rMS-RPBEl run on CoPtAgCu (Pmm2), on the lattice of CoNiAgCu finished: average DOS within approximately ±0.2 eV of the Fermi level = 0.546 states/eV per atom, Fermi velocity averaged over the Fermi surface = 4.609 10⁵ m/s, spin polarization near the Fermi level = -33.55 %, largest local magnetic moment (spin contribution) = 1.913 Bohr magnetons
PBEsol run on RuAu3Al4 (P4/mmm, #123), in the RuPt3Al4 lattice finished: average DOS within approximately ±0.2 eV of the Fermi level = 0.367 states/eV per atom
r²SCAN run on Ni6ZnSn (P-6m2, #187) finished: average DOS within approximately ±0.2 eV of the Fermi level = 0.880 states/eV per atom, spin polarization near the Fermi level = -61.58 %, largest local magnetic moment (spin contribution) = 0.316 Bohr magnetons
r²SCAN run on Fe2Pt3Ni2 (Cm, #8) finished: average DOS within approximately ±0.2 eV of the Fermi level = 0.765 states/eV per atom, spin polarization near the Fermi level = -58.08 %, largest local magnetic moment (spin contribution) = 3.240 Bohr magnetons